{"compound": "Al-doped rutile TiO2 with 2 Al replacing Ti and 1 O vacancy per 16 formula units", "system": "lowest-energy ordering sampled, (110) thin film, 50% of the misfit with RuO2 accommodated elastically, Cm structure, undistorted rutile axes labeled so that a ≤ b", "method": "DFT-PBEsol", "remark": "not checked against measurements; the rutile cell can't hold a distortion that may lower it; for one orientation of the dopants", "lattice constant a [Å]": 4.532, "b lattice parameter [Å]": 4.532, "c-axis lattice constant [Å]": 3.013, "V per formula unit [Å³]": 30.94, "max. cell-angle deviation from 90° [°]": 1.3}
{"compound": "the gas-phase dissociative electron attachment e⁻ + AlMe(vinyl) → Al(vinyl)⁻ + CH3", "method": "B2GP-PLYP-D3(BJ)//ωB97X-D3(BJ)", "remark": "not checked against measurements", "thermodynamic energy threshold E_thr at 0 K [eV]": 1.77}
{"compound": "gas-phase ion-pair formation e⁻ + Mo(NtBu)(NH2) → Mo(NH2)⁻ + NtBu⁺ (rearranged) + e⁻", "method": "ωB97M-V//ωB97X-D3(BJ)", "remark": "not checked against measurements", "thermodynamic energy threshold E_thr at 0 K [eV]": 9.94}
{"compound": "amorphous HfO2 with 6.7 OH/nm²", "system": "reaction [C2H5S]* + Hf(NMe2)4 → NMe2* + [C2H5S]Hf(NMe2)3 (Hf(NMe2)4 = tetrakis(dimethylamido)hafnium) at a full inhibitor layer of ethanethiol (bound by EtSH + OH* → C2H5S* + H2O; 3.3 per nm²), less one molecule per cell,, A = 1.19 nm², P = 10 Pa", "method": "transition-state theory on HSE06-D3(BJ)//r2SCAN+rVV10", "remark": "not checked against measurements; an unconfirmed saddle; in the adsorbed product the ligand only bridges to the surface; one patch of a glass that a learned potential made; the separated products may be too high; with estimated vibrations", "common logarithm of the net per-site reaction rate in s⁻¹ at 150 °C, competition from other reactions ignored": -3.1, "common logarithm of the net per-site reaction rate in s⁻¹ at 250 °C, competition from other reactions ignored": -3.0, "common logarithm of the net per-site reaction rate in s⁻¹ at 350 °C, competition from other reactions ignored": -3.8}
{"compound": "methyl-terminated amorphous SiO2 with residual OH (2.8 Si-CH3 and 1.4 OH per nm²), a model of SiOCH", "system": "reaction O-H* + Ru(EtCp)2 → O-Ru(EtCp)* + EtCpH (Ru(EtCp)2 = bis(ethylcyclopentadienyl)ruthenium) at a full inhibitor layer of (tert-butyl)(dimethylamino)dimethylsilane (bound by SiMe2(tBu)(NMe2) + H* → SiC6H15* + C2H7N; 0.7 per nm²), surface cell area 1.45 nm²", "method": "rev-vdW-DF2//r2SCAN+rVV10", "remark": "not checked against measurements; one patch of a glass that a learned potential made; the slab may have a lower form", "apparent activation energy relative to the separated reactants [eV]": 1.85, "Ea from the adsorbed state [eV]": 2.60, "transition-state energy difference between the inhibited and uninhibited surfaces (inhibited − uninhibited, each at its best site) [eV]": 0.64, "ΔE, separated reactants → adsorbed products [eV]": 1.04, "reaction energy including product desorption, relative to the separated reactants [eV]": 2.48}
{"compound": "oxygen on nitrogen's site in a stack of monoclinic ZrO2(010) sandwiched between TiN(001) electrodes", "system": "at interface 1, in the electrode monolayer next to the oxide, with 5 Ti–defect bonds, 9.2×10¹³ cm⁻²", "method": "DFT-r2SCAN", "remark": "one site in one model", "shortest bond distance from the O atom, to a neighboring Ti [Å]": 2.09, "net Bader charge of the O atom [e]": -1.41}
{"compound": "3C-SiC", "space_group": "F-43m, #216", "system": "Si-site Ca (Ca_Si), defect charge -1, spin moment 1 μB, 1×10²⁰ defects per cm³, phonon-electron scattering not included", "method": "PBEsol (partly with r2SCAN force constants) + T-matrix and Boltzmann transport", "remark": "the same calculation in r2SCAN missed its lab check on dopants that give free carriers; the defect's scattering is probably a little low; leaves out scattering by the defect's spin or reorientation; from a small supercell, whose images affect the defect strongly; sensitive to a small gap between the defect's levels", "average rate of phonon scattering by defects at 2 THz [ns⁻¹]": 4.7, "average rate of phonon scattering by defects at 3 THz [ns⁻¹]": 110, "average rate of phonon scattering by defects at 4 THz [ns⁻¹]": 52, "average rate of phonon scattering by defects at 6 THz [ns⁻¹]": 140, "average rate of phonon scattering by defects at 8 THz [ns⁻¹]": 120, "average rate of phonon scattering by defects at 12 THz [ns⁻¹]": 72}
{"compound": "amorphous InGaZnO4", "system": "O atom (bonded to 2 In and 2 Ga; 2.86 Å from the defect) (the higher in shift of 2 such) at an O vacancy holding one H (charge -1; as H on metal; the missing O was bonded to 3 In and 1 Zn; nearest metals Zn at 1.5 Å, Zn at 1.7 Å, Zn at 1.8 Å, Zn at 2.4 Å and Zn at 3.2 Å)", "method": "DFT-r2SCAN", "remark": "not checked against measurements; a learned potential made the glass; metals trap two of the electrons, and in HSE06 such forms are almost never as stable as charge +1; includes a lasting rearrangement of the glass; without the cell's charged background, about 0.2 eV higher per unit of positive charge; with the core hole its sign may differ", "initial-state O 1s core-level binding energy shift relative to the O average in the defect-free film [eV]": 0.36, "initial-state ΔBE(O 1s) vs. the same atom without the defect [eV]": 0.24}
{"compound": "nickel ad-atom on a free-standing InSe sheet one layer thick", "method": "r2SCAN+rVV10", "remark": "the carrier is lower when delocalised; such values missed their lab check", "trap level Et − Ev (+/2+) [eV]": -0.85, "trap depth Ec − Et (+/2+) [eV]": 2.92, "vacuum-aligned ε(+2/+1) [eV]": -7.12}
{"compound": "h-BN", "space_group": "P63/mmc, #194", "system": "Li interstitial defect (Li_i), using elemental reference phases for the atomic chemical potentials", "method": "rev-vdW-DF2 with HSE06 band edges", "remark": "a lower state may be missing; not checked against measurements", "ΔHf (EF = E_VBM + Eg/2) [eV]": 0.01, "most stable charge state with the Fermi level at midgap [e]": 1}
{"compound": "amorphous In-Ga-Zn oxide (In:Ga:Zn = 5:1:6)", "system": "O atom (bonded to 1 In and 3 Zn at 1.93 to 2.19 Å), defect-free, quenched sample 1", "method": "r2SCAN with semicore states", "remark": "such values missed their lab check; a learned potential made the glass", "¹⁷O quadrupolar coupling constant C_Q [MHz]": -2.41}
{"compound": "Si-O bond breaking by H2O in the water-solvated SiF3-OSi(OSiH3)3 cluster model of SiO2", "system": "3 additional explicit water molecules, pure water, associative mechanism", "method": "ωB97M-V/SMD//B3LYP-D4", "remark": "this method missed its lab check", "ΔE‡_elec(gas) contribution to ΔG‡ (25 °C) [kJ mol⁻¹]": 21.1, "implicit solvation contribution to the free energy barrier at 25 °C [kJ mol⁻¹]": 19.1, "ZPE part of the Gibbs barrier (25 °C) [kJ mol⁻¹]": -5.7, "finite-temperature enthalpy correction to the Gibbs free energy barrier (without ZPVE) at 25 °C [kJ mol⁻¹]": 1.3, "entropy term (-TΔS) of the free energy barrier at 25 °C [kJ mol⁻¹]": -2.0}
{"compound": "orthorhombic Si2CN4", "space_group": "Aea2, #41", "system": "N-site F (F_N), site 8b, first coordination shell 1 × C, average site–C distance 1.21 Å", "method": "DFT-HSE06", "shortest F–Si bond length, q = 0 [Å]": 1.57, "distance of the F atom from the lattice site, charge 0 [Å]": 0.34}
{"compound": "H/Si(001)-(2×1)", "system": "reaction SiHCl3(g) + H* → SiHCl2* + HCl(g) (exchange with a surface group; the two bonds swap partners) at a surface Ge atom next to Si, 2.36 nm² supercell", "method": "ωB97M-V//r2SCAN+rVV10 with a CCSD(T) cluster correction", "remark": "not checked against measurements", "E_ads before reaction (negative = bound) [eV]": -0.33, "E_rxn (separated products vs. separated reactants) [eV]": 0.36, "reaction energy from separated reactants to adsorbed products, before desorption [eV]": 0.19, "desorption energy E_des (gaseous product) [eV]": 0.16}
{"compound": "SiCl4 adsorption on Si(100)-2×1 with a single F on each atom of every dimer", "system": "undissociated, 0.85 molecules/nm²", "method": "RPBE-D3//r2SCAN+rVV10", "remark": "not checked against measurements", "adsorption energy (negative if bound) [eV]": -0.14}
{"compound": "Si–O bond scission by HF in water for the SiH2(OH)–OSiH3 cluster model of hydrogen silsesquioxane (HSQ)", "system": "explicit solvation by 3 further H2O, 1 mol dm⁻³ etchant, by an associative mechanism", "method": "PBE0-D3(BJ)/SMD//B3LYP-D4", "remark": "this method missed its lab check", "ΔG‡(25 °C, largest rise from reactants or any earlier minimum) [kJ mol⁻¹]": 44.1, "log10 of the pseudo-first-order Eyring rate constant per bond in s⁻¹ at 25 °C and 1 mol/L etchant": 5.1}
{"compound": "process e⁻ + GeH2(OH)2 → GeH2(OH)⁻ + OH (DEA, gas phase)", "method": "ωB97M-V//ωB97X-D3(BJ)", "remark": "not checked against measurements", "thermodynamic energy threshold E_thr at 0 K [eV]": 2.69}
{"compound": "the transition state in the aqueous cleavage of the Si-O bond of Si(CH3)2(OSi(CH3)3)-OSi(CH3)3 by acid hydrolysis with H3O⁺", "system": "3 further explicit waters, etchant at 1 mol/L, direct path with no adduct; at this point: Si-O forms, Si-O breaks and H transfer", "method": "ωB97M-V/SMD//B3LYP-D4", "remark": "the vibrations don't confirm a saddle", "Wiberg bond index of the Si–O bond to the leaving group": 0.11, "net atomic charge of the silicon centre from intrinsic atomic orbitals [e]": 1.66, "partial charge on the leaving oxygen from intrinsic atomic orbital analysis [e]": -0.87, "Wiberg bond order of the Si–O bond being formed": 0.50}
{"compound": "clean Cu(111)", "system": "reaction [C2H5O]* + Ru(EtCp)2 → EtCp* + [C2H5O]Ru(EtCp) (Ru(EtCp)2 = bis(ethylcyclopentadienyl)ruthenium) at a full inhibitor layer of ethanol (bound by EtOH → C2H5O* + ½ H2; 4.7 per nm²), less one molecule per cell,, A = 1.48 nm², P = 10 Pa", "method": "transition-state theory on r2SCAN+rVV10", "remark": "not checked against measurements; a lower path may exist; an inhibitor lifts off the surface, over an unknown barrier; from a constrained structure, not a true saddle; with estimated vibrations", "common logarithm of the net per-site reaction rate in s⁻¹ at 150 °C, competition from other reactions ignored": -21.8, "common logarithm of the net per-site reaction rate in s⁻¹ at 250 °C, competition from other reactions ignored": -17.7, "common logarithm of the net per-site reaction rate in s⁻¹ at 350 °C, competition from other reactions ignored": -14.9}
{"compound": "interstitial H near the interface of amorphous Al2O3 on amorphous InGa3Zn2O8", "system": "0.6 Å into the amorphous Al2O3 from interface 1, bonded to 1 O at charge +1, bonded to 2 O at charge -1", "method": "DFT-HSE06", "remark": "one site in one model; one charge is only metastable; the H stays a proton, with its electrons on the stack's own atoms; this method missed its lab check; includes rebonding", "total mass-weighted displacement, +1/-1 [amu^½ Å]": 18.3}
{"compound": "gas-phase reaction BiI → Bi + I", "method": "ωB97M(2)//PBE0-D3(BJ)", "remark": "not checked against measurements; spin-orbit coupling is treated only roughly", "BDE at 298 K [kJ mol⁻¹]": 196.7}
{"compound": "SiH2Cl2 adsorbed on monolayer MoS2 (freestanding)", "system": "undissociated, 0.72 molecules/nm²", "method": "RPA+rSE@PBEsol//r2SCAN+rVV10", "remark": "not checked against measurements", "adsorption energy (negative if bound) [eV]": -0.32}
{"compound": "gas-phase dissociative ionization e⁻ + VO(OMe) → VO + OCH3⁺ (rearranged) + 2 e⁻", "method": "r2SCAN-D4//ωB97X-D3(BJ)", "remark": "not checked against measurements", "thermodynamic energy threshold E_thr at 0 K [eV]": 11.11}
{"compound": "gas-phase EI fragmentation pathway BCl2(OH) + e⁻ → BCl(OH) + Cl⁺ + 2e⁻", "method": "r2SCAN-D4//ωB97X-D3(BJ)", "remark": "not checked against measurements", "thermodynamic energy threshold E_thr at 0 K [eV]": 18.04}